Calculated properties

formula; space group; case; method; theoretical bandgap [eV]; measured
α-quartz GeO2; P3221; -; HSEsol; 5.0; band gap 6.6 eV (hexagonal, quartz type)
WSeTe; P63mc; 2D form, thickness 1 layer; HSE06@PBE; 1.9; -
aluminum oxide (Al2O3); R3m; (11-20) facet, t_film = 7.5 Å; DFT-PBEsol; 3.2; bulk Al2O3 (α, R-3c): band gap 8.8 eV (300 K)
AlBN2; -; sheet; rSCAN; 3.8; -
ordered Ge0.5Si0.5O2; Cmmm; -; PBE0; 6.0; -
TiSnSi8C10; R3m; -; DFT-PBE; 0.0; -
vanadium tungsten germanide (VW2Ge6); C2/m; -; DFT-PBE; 0.0; -
MnCo2ZnF8; Pm; -; HSEsol; 4.2; -